Computed values

W2RhC (space group P63/mmc, hexagonal) was studied in HSE06 hybrid DFT, where its calculated band gap equals 0.00 eV.
Within WC, Hf2W3CN4 (space group P3m1, trigonal) is found to have a calculated band gap of 0.00 eV.
Within HISS, Pb4S2SeTe (space group I-4m2) (at 1.5 GPa) is found to have a calculated band gap of 0.48 eV.
ordered AlP0.625Sb0.375 (space group Pm, monoclinic) (+2.25% biaxial strain in the (010) plane) was studied in B1WC, where its calculated band gap equals 1.05 eV.
Within DFT-LDA, ScAgZnAl (space group F-43m, cubic) (on the lattice of ScCuZnAl) is found to have a calculated band gap of 0.00 eV.
Within DFT (PBEsol), AlBAs2 (space group P-4m2, tetragonal) (-1% biaxial strain in the (100) plane) is found to have a calculated band gap of 0.26 eV.
Ba2V3O9 (space group P21, monoclinic) (+1% biaxial strain in the (001) plane, other dimensions held) was studied in HSE06 hybrid DFT, where its calculated band gap equals 2.94 eV.
Pt3TeSSe4 (space group P3m1, trigonal) (+1% biaxial strain in the (0001) plane) was studied in rVV10, where its calculated band gap equals 0.00 eV.
ZnGa2SiO6 (space group P-3m1) was studied in HISS, where its calculated band gap equals 3.55 eV.
ZrIrAuZn (space group I-4m2, tetragonal) was studied in HSE06 hybrid DFT, where its calculated band gap equals 0.00 eV.
Within r2SCAN meta-GGA, FrK3Br4 (space group Cmmm, orthorhombic) (on the lattice of FrK3Cl4) is found to have a calculated band gap of 4.96 eV.
Within HSE06 hybrid DFT, PtPd2Si2 (space group P4/mbm, tetragonal) is found to have a calculated band gap of 0.00 eV.